DFT results

| compound | space group | system | functional | strain along the (11-20) plane normal [%] |
|---|---|---|---|---|
| CoPd | P3m1, no. 156 | under biaxial strain of -1% in the (11-20) plane | DFT (PBE) | 1.063 |